Calculated properties

formula & symmetry & case & method & result & measured \\
\hline
TiNb2C & P63/mmc & (10-10)-oriented surface, 13.3 Å film & vdW-DF & density of states within about 0.2 eV of the Fermi level 1.158 states/eV per atom & - \\
Cu2SnP2 & P-3m1 & (10-11)-oriented surface, 5.9 Å film & DFT-HSE06 & density of states within about 0.2 eV of the Fermi level 0.426 states/eV per atom & - \\
Zr2Ta2Rh & I4/mmm & (110)-oriented surface, 7.0 Å film & DFT-r2SCAN & density of states within about 0.2 eV of the Fermi level 1.040 states/eV per atom & - \\
YSc3Ni4 & R-3m & (10-10)-oriented surface, 6.4 Å film & r2SCAN+rVV10 & density of states within about 0.2 eV of the Fermi level 0.777 states/eV per atom & - \\
La4InTe3 & I4/mmm & (100)-oriented surface, 6.4 Å film & DFT-HSE06 & density of states within about 0.2 eV of the Fermi level 0.409 states/eV per atom & - \\
WCoNi2 & I4/mmm & - & DFT (LDA) & density of states within about 0.2 eV of the Fermi level 0.762 states/eV per atom; mean Fermi velocity 2.771 10⁵ m/s & - \\
LaRh2Si2N & I4/mmm & - & DFT-HSE06 & density of states within about 0.2 eV of the Fermi level 0.267 states/eV per atom & - \\
Hf3Cu4Si2 & P-62m & (10-10)-oriented surface, 5.4 Å film & DFT-PBEsol & density of states within about 0.2 eV of the Fermi level 0.762 states/eV per atom & - \\
IrRh2CoAl4 & R-3m & (11-20)-oriented surface, 4.2 Å film & DFT-HSE06 & density of states within about 0.2 eV of the Fermi level 0.376 states/eV per atom; spin polarisation near the Fermi level 12.53 %; largest spin moment on one atom 1.882 μB & - \\
Ag7Al & I4/mmm & - & DFT (LDA) & density of states within about 0.2 eV of the Fermi level 0.266 states/eV per atom & - \\
Y3Ni2Zn & P4/mmm & (101) surface, 6.5 Å film & DFT-HSE06 & density of states within about 0.2 eV of the Fermi level 0.591 states/eV per atom & - \\
α″-Fe8N & - & - & DFT-r2SCAN & density of states within about 0.2 eV of the Fermi level 0.407 states/eV per atom; spin polarisation near the Fermi level -35.59 %; largest spin moment on one atom 3.003 μB & ordered moment = 2.8 μB (α'', powder, for Fe, 298 K, average over Fe sites, approximate, neutron diffraction) \\
In2GaTe2Se & I4mm & (100) surface, 6.3 Å film & DFT-r2SCAN & density of states within about 0.2 eV of the Fermi level 0.262 states/eV per atom & - \\
MgYPd & P-62m & (10-10)-oriented surface, 6.4 Å film & DFT-r2SCAN & density of states within about 0.2 eV of the Fermi level 0.790 states/eV per atom & - \\
Y5CuGa4 & P4/mmm & (101) surface, 13.7 Å film & HISS & density of states within about 0.2 eV of the Fermi level 0.466 states/eV per atom & - \\
YPt4Ge & - & thin (001)-oriented layer, about 14 Å thick (on the ordered crystal's own axes), with Sc for the outermost Y & DFT-HSE06 & density of states within about 0.2 eV of the Fermi level 0.305 states/eV per atom & - \\
YPtPdIn & - & thin (110)-oriented layer, about 12 Å thick, with Ga for the outermost In & DFT-PBEsol & density of states within about 0.2 eV of the Fermi level 0.565 states/eV per atom & - \\
RhAuIn4 & P4/mmm & (101)-oriented surface, 3.7 Å film & DFT-PBEsol & density of states within about 0.2 eV of the Fermi level 0.643 states/eV per atom & - \\
YbZn2As2 & P-3m1 & - & DFT-PBEsol & density of states within about 0.2 eV of the Fermi level 1.129 states/eV per atom & - \\
HfZr3CN3 & P4mm & (110) surface, 4.6 Å film & DFT-PBEsol & density of states within about 0.2 eV of the Fermi level 0.415 states/eV per atom & - \\
Y2SiSe & R-3m & (11-20)-oriented surface, 6.1 Å film & DFT-PBEsol & density of states within about 0.2 eV of the Fermi level 0.851 states/eV per atom & - \\
ZrRhCuIn & - & thin (110)-oriented layer, about 9 Å thick, with Co for the outermost Cu & HSE12+SOC & density of states within about 0.2 eV of the Fermi level 0.350 states/eV per atom & - \\
Bi2SbTe & R-3m & - & DFT-PBEsol & density of states within about 0.2 eV of the Fermi level 0.655 states/eV per atom; mean Fermi velocity 10.01 10⁵ m/s; shear modulus (Hill average) 16.86 GPa; Young's modulus (Hill average) 45.92 GPa; elastic constant C11 86.43 GPa; elastic constant C12 41.49 GPa & - \\
TaV2Fe3 & P4/mmm & (110)-oriented surface, 9.9 Å film & DFT-PBEsol & density of states within about 0.2 eV of the Fermi level 0.828 states/eV per atom & - \\
RuFeIrSi & F-43m & (110)-oriented surface, 6.2 Å film & DFT-r2SCAN & density of states within about 0.2 eV of the Fermi level 0.549 states/eV per atom; spin polarisation near the Fermi level 13.89 %; largest spin moment on one atom 3.424 μB & - \\
Sn3Te & P4/mmm & - & r2SCAN+SOC & density of states within about 0.2 eV of the Fermi level 0.424 states/eV per atom & - \\
Ti6CoS2 & P-62m & (10-10)-oriented surface, 5.8 Å film & DFT-r2SCAN & density of states within about 0.2 eV of the Fermi level 1.226 states/eV per atom & - \\
Hf2PdGe2 & P4/mbm & (100) surface, 13.1 Å film & DFT-r2SCAN & density of states within about 0.2 eV of the Fermi level 0.491 states/eV per atom & - \\
full-Heusler MnCo2Al & - & - & DFT-HSE06 & density of states within about 0.2 eV of the Fermi level 0.727 states/eV per atom; spin polarisation near the Fermi level -57.20 %; largest spin moment on one atom 3.459 μB & - \\
YbNi2P2 & I4/mmm & (100) surface, 7.7 Å film & DFT-PBEsol & density of states within about 0.2 eV of the Fermi level 1.151 states/eV per atom & - \\
La2NiCuO6 & - & thin (11-20)-oriented layer, about 11 Å thick, with S for the outermost O & DFT-HSE06 & density of states within about 0.2 eV of the Fermi level 0.131 states/eV per atom & - \\
TaWS3Te & Cm & 2D sheet, 1 layer & r2SCAN+D3(BJ) & density of states within about 0.2 eV of the Fermi level 0.509 states/eV per atom & - \\